Calculated properties

[hybrid DFT (HSE06)] Sc₄GeAsTe₂ (P2/m), point defect Al_As, on 1 of 4 sublattice sites: substitution energy = 3.37 eV
[hybrid DFT (HSE06)] SnGe5S3Te3 (P1): theoretical widest gap near the Fermi level = 0.677 eV, theoretical gap between filled and empty levels = 0.677 eV
[DFT (LDA)] Sr3PbTe4 (P4/mmm), (110) surface, 6.6 Å film (remark: doubtful: it includes the strain energy of another functional's geometry): surface energy = 0.37 J/m²
[DFT (PBEsol)] IrSiTe(010) surface (P2₁/c), thickness t = 12.5 Å: electron affinity = 4.83 eV
[rVV10] Hf₃Se₄Te₂ (P3m1), point defect V_Te⁰ (site 2 of 2), 36-atom host supercell, chemical potentials taken from the elemental phases: formation energy = 2.97 eV
[DFT (r2SCAN)] MgTiIrAl(110) surface (F-43m), thickness t = 17.5 Å: mean distance to the nearest neighbour = 2.631 Å, distance between the film's outermost nuclei = 16.92 Å, shortest distance between two atoms = 2.496 Å
[mBEEF] alpha-quartz germania, point defect Mo_Ge, on 1 of 9 sublattice sites (remark: doubtful: it includes the strain energy of another functional's geometry): substitution energy = 0.93 eV
[r2SCAN+SOC] GdAuSn (P63mc), (10-10) surface, 4.0 Å film (remark: doubtful: it includes the strain energy of another functional's geometry): surface energy = 1.20 J/m²
[DFT (r2SCAN)] MgIn₃Sn₂, thin (010)-oriented layer, film thickness ~14 Å, plane indexed on the ordered lattice, Ga replacing the outermost Sn atoms (remark: doubtful): work function = 4.18 eV
[DFT (PBEsol)] NbWMn4 (F-43m), Mo substituting for W, 1 in 4: density of states within about 0.4 eV of the Fermi level = 1.401 states/eV per atom, spin polarisation near the Fermi level = 0.10 %, largest spin moment on one atom = 0.079 μB
[vdW-DF3-opt1] MoPd₂(100) surface (Cmcm), thickness t = 16.4 Å (remark: doubtful: it includes the strain energy of another functional's geometry): surface energy = 2.56 J/m²
[MACE-MPA-0 (machine-learned potential)] Zn5SSe3Te (R3m), (11-20) surface, 4.0 Å film: surface energy = 0.21 J/m²
[DFT (PBEsol)] tantalum carbide (P6₃/mmc): density of states within about 0.4 eV of the Fermi level = 0.421 states/eV per atom
[hybrid DFT (HSE06)] Mg₂ZrO₄ (I4₁/amd), point defect Au_Mg, on 1 of 8 sublattice sites (remark: doubtful: a hybrid seldom loses a moment, so this one has probably kept a false state from its start): theoretical widest gap near the Fermi level = 2.239 eV, theoretical gap between filled and empty levels = 0.000 eV, net spin moment of the cell = 0.000 μB, largest spin moment on one atom = 0.000 μB
[DFT (r2SCAN)] Y₆GaTe₅ (C2/m): density of states within about 0.4 eV of the Fermi level = 0.418 states/eV per atom
[HISS] Sc4RhAu2Ag (R-3m), (10-10) surface, 6.8 Å film: work function = 3.40 eV
[HISS] CuGaSn(10-11) surface (R-3m), thickness t = 11.0 Å: work function = 4.45 eV
[r2SCAN+D3(BJ)] Hf₂Zr₂CN (Cmmm), point defect Cl_N, on 1 of 4 sublattice sites: density of states within about 0.4 eV of the Fermi level = 0.451 states/eV per atom
[DFT (LDA)] TiCu2 (Cmcm): density of states within about 0.4 eV of the Fermi level = 0.607 states/eV per atom
[hybrid DFT (HSE06)] Sc2FeCo3 (P63/mmc), (10-10) surface, 4.2 Å film (remark: doubtful): work function = 3.18 eV
[DFT (LDA)] zinc oxide(11-20) surface (R3m), thickness t = 6.4 Å (remark: doubtful: it includes the strain energy of another functional's geometry): surface energy = 1.44 J/m²
[r2SCAN+D3(BJ)-ATM] BaHOI (Pnma), point defect Y_Ba, on 1 of 8 sublattice sites (remark: doubtful: differences from other cells or methods may come from unequal k-meshes, smearings or other settings): largest spin moment on one atom = 0.220 μB
[DFT (PBEsol)] Nb₂WCo₉ (P4/mmm), point defect W_Co⁰ (site 1 of 4), 48-atom host supercell, chemical potentials taken from the elemental phases: formation energy = 1.18 eV
[PBEsol+D3(BJ)] In₃GaTe₄, two-dimensional structure (remark: doubtful): ionization energy = 5.19 eV